With DFT (r2SCAN), we obtain for Ca2Ni4SnAs3 (space group P-4m2) a density of states at the Fermi level with spin-orbit coupling of 0.58 per eV per atom. With DFT (r2SCAN), we obtain for LaZrPt (space group P4/nmm) a density of states at the Fermi level with spin-orbit coupling of 0.81 per eV per atom and an E_coh (SOC) of 5.77 eV per atom. With DFT (r2SCAN), we obtain for HfNbMo (space group Imma) a density of states at the Fermi level with spin-orbit coupling of 0.93 per eV per atom. Calculations on Mg5Pd6Pt (space group Immm) with DFT (r2SCAN) yield a density of states at the Fermi level with spin-orbit coupling of 0.27 per eV per atom.